Calculated properties

| formula | space group | system | functional | remark | result |
|---|---|---|---|---|---|
| rhodium silicide (RhSi) | Pnma, no. 62 | zirconium incorporated on the silicon sublattice (ZrSi) | optB86b-vdW on r²SCAN geometries | not checked against measurements | solution energy of Zr relative to bulk Zr and bulk Si 1.35 eV |
| titanium monocarbide (TiC) | Fm$\bar{3}$m, no. 225 | V_C–N complex, relative to the defect-free crystal, N adjacent to 6 Ti, NH$_3$ as N source and H$_2$ as by-product, pure C as reservoir for the removed C | DFT-r2SCAN | not checked against measurements | dissolution energy neglecting zero-point vibrations -1.23 eV; solution energy E$_{sol}$ including zero-point energy -1.66 eV |
| titanium mononitride (TiN) | Fm$\bar{3}$m, no. 225 | osmium incorporated on the nitrogen sublattice (OsN) | DFT-r2SCAN | not checked against measurements | dissolution energy of Os with bulk Os and N$_2$ as reference states 9.65 eV |
| tungsten carbide (WC) | P$\bar{6}$m2, no. 187 | antimony interstitial (Sb$_\text{i}$) | PBEsol on r²SCAN geometries | not checked against measurements; it pushes an atom of C off its site | E$_{sol}$(Sb) vs. bulk Sb 12.80 eV |